{"formula": "ordered PbS₀.₂Te₀.₈(112̄0) surface", "sg": "R3̄m, #166", "case": "9.0 Å film", "xc": "vdW-DF3-opt1", "remark": "doubtful: it includes the strain energy of another functional's geometry", "surface energy σ [J m⁻²]": 0.4}